DFT results

Bis(ethylcyclopentadienyl)ruthenium adsorbed on a full inhibitor layer of pivalic acid (bound by tBuCOOH + NH2* → C5H9O2* + NH3; 3.4 per nm²) on amorphous Si₃N₄ film surface with NH₂ and NH site densities of 4.3 and 4.3 nm⁻², respectively (A = 1.16 nm² per cell) was studied in optB88-vdW//r2SCAN+rVV10 (remark: not checked against measurements; one patch of a glass that a learned potential made; the slab has a lower form), where its E_ads of the molecule (negative = bound) equals -0.85 eV.

Within rev-vdW-DF2//r2SCAN+rVV10, MoF6 adsorbed on clean Cu(111) (A = 0.88 nm² per cell) (remark: this method missed its lab check on desorption) is found to have an E_ads of the molecule (negative = bound) of -0.82 eV.

Within r2SCAN+rVV10, bis(ethylcyclopentadienyl)ruthenium adsorbed on a full inhibitor layer of bis(dimethylamino)dimethylsilane (bound by SiMe2(NMe2)2 → SiC6H17N2* + ½ H2; 1.9 per nm²), less one molecule per cell, on clean Ru(0001) (A = 1.57 nm² per cell) (remark: not checked against measurements) is found to have an E_ads of the molecule (negative = bound) of -1.18 eV.

Within optB88-vdW//r2SCAN+rVV10, tricarbonyl(trimethylenemethane)ruthenium adsorbed on a full inhibitor layer of butylphosphonic acid (bound by BuPO3H2 → PC4H10O3* + ½ H2; 5.6 per nm²) on bare TiN(100) (1.78 nm² cell) (remark: not checked against measurements; its electronic state is in doubt) is found to have an E_ads of the molecule (negative = bound) of -0.47 eV.

(cyclopentadienyl)tris(dimethylamido)hafnium adsorbed on a full inhibitor layer of butanal (bound by butanal → C4H7O* + ½ H2; 4.0 per nm²), less one molecule per cell, on bare W(110) (1.48 nm² cell) was studied in r2SCAN+rVV10 (remark: not checked against measurements), where its E_ads of the molecule (negative = bound) equals -1.05 eV.

Tricarbonyl(trimethylenemethane)ruthenium adsorbed on a full inhibitor layer of butanethiol (bound by BuSH + OH* → C4H9S* + H2O; 3.3 per nm²) on amorphous HfO₂ surface bearing 6.7 OH groups per nm² (A = 1.19 nm² per cell) was studied in optB88-vdW//r2SCAN+rVV10 (remark: not checked against measurements; one patch of a glass that a learned potential made), where its E_ads of the molecule (negative = bound) equals -0.84 eV.

Within HSE06-D3(BJ)//r2SCAN+rVV10, diethylzinc adsorbed on a full inhibitor layer of (dimethylamino)trimethylsilane (bound by SiMe3(NMe2) + H* → SiC3H9* + C2H7N; 2.8 per nm²) on amorphous SiO₂ surface bearing 4.1 OH groups per nm² (A = 1.45 nm² per cell) (remark: not checked against measurements; one patch of a glass that a learned potential made; the slab has a lower form) is found to have an E_ads of the molecule (negative = bound) of -0.59 eV.

MoO2Cl2 adsorbed on a full inhibitor layer of dichlorodimethylsilane (bound by SiMe2Cl2 + H* → SiC2H6Cl* + HCl; 3.6 per nm²), less one molecule per cell, on amorphous Al₂O₃ surface bearing 7.2 OH groups per nm² (A = 1.11 nm² per cell) was studied in ωB97M-V//r2SCAN+rVV10 (remark: not checked against measurements; one patch of a glass that a learned potential made; the slab has a lower form), where its E_ads of the molecule (negative = bound) equals -0.69 eV.